We ran rVV10 on a substitutional Sb impurity at the S site (next to 3 Sn) in S$_4$Se$_4$Sn$_3$V [No. 10] (1 out of 8) and found that its density of states within about 0.4 eV of the Fermi level is 0.334 states/eV per atom, its spin polarisation near the Fermi level is 20.66 %, its net spin moment of the cell is 1.611 μB and its largest spin moment on one atom is 1.085 μB. We ran DFT-LDA on a neutral Ti vacancy (site 1 of 2) in CaTi4O8 [R-3m] (26-atom cell) and found that its density of states within about 0.4 eV of the Fermi level is 0.561 states/eV per atom. We ran r²SCAN on Ge$_2$NY$_4$ [No. 139] and found that its density of states within about 0.4 eV of the Fermi level is 0.597 states/eV per atom. When Al$_3$Cu$_2$RhZr$_3$ [No. 189] is calculated with r²SCAN, the density of states within about 0.4 eV of the Fermi level is 0.694 states/eV per atom. When a neutral missing Mo atom (site 2 of 2) in Mo$_2$PtRh [No. 25] (supercell size: 32 atoms) is calculated with HSE, the density of states within about 0.4 eV of the Fermi level is 0.570 states/eV per atom. When a substitutional Bi impurity at the Si site in Mn5Si3-type Si$_3$Y$_5$ (1 out of 12) is calculated with HSE12, the density of states within about 0.4 eV of the Fermi level is 0.396 states/eV per atom. We ran HSE on a neutral H interstitial defect in CCrGaTa [No. 187] (supercell size: 32 atoms) and found that its density of states within about 0.4 eV of the Fermi level is 0.275 states/eV per atom, its spin polarisation near the Fermi level is 35.67 %, its net spin moment of the cell is 18.56 μB and its largest spin moment on one atom is 2.359 μB. When Nb$_3$S$_4$ [No. 176] is calculated with HISS, the density of states within about 0.4 eV of the Fermi level is 0.271 states/eV per atom. When IrNiZr [No. 74] is calculated with r²SCAN+rVV10, the density of states within about 0.4 eV of the Fermi level is 0.944 states/eV per atom. We ran GGA-PBEsol on Fe substituting for Ni (site 5 of 5) in CoNi5 [Amm2] (1 in 30) and found that its density of states within about 0.4 eV of the Fermi level is 1.323 states/eV per atom, its spin polarisation near the Fermi level is -70.59 %, its net spin moment of the cell is 31.91 μB and its largest spin moment on one atom is 2.743 μB. When A15 SiTa$_3$ is calculated with GGA-PBEsol, the density of states within about 0.4 eV of the Fermi level is 0.929 states/eV per atom, the shear modulus (Hill average) is 87.87 GPa, the Young's modulus (Hill average) is 231.5 GPa, the elastic constant C11 is 378.6 GPa, the elastic constant C12 is 127.8 GPa and the elastic constant C44 is 69.02 GPa. When a substitutional Cd impurity at the Pd site (site 4 of 4) in Bi$_2$Pd$_9$Zn [No. 123] (11.1% Cd doping) is calculated with r²SCAN, the density of states within about 0.4 eV of the Fermi level is 0.452 states/eV per atom. We ran r²SCAN+SOC on a neutral missing Al atom in Al$_2$MoTi$_3$ [No. 164] (supercell size: 54 atoms) and found that its density of states within about 0.4 eV of the Fermi level is 0.575 states/eV per atom. When a neutral missing Mg atom in Mg$_2$Pt$_9$Sb [No. 123] (supercell size: 24 atoms) is calculated with SOGGA, the density of states within about 0.4 eV of the Fermi level is 0.673 states/eV per atom. We ran BEEF-vdW on CoCu$_5$Ni$_2$ [No. 6] and found that its density of states within about 0.4 eV of the Fermi level is 0.804 states/eV per atom, its spin polarisation near the Fermi level is -47.84 % and its largest spin moment on one atom is 1.661 μB. We ran rSCAN on Hf3Zr3TiN7 [I4mm] and found that its density of states within about 0.4 eV of the Fermi level is 0.335 states/eV per atom.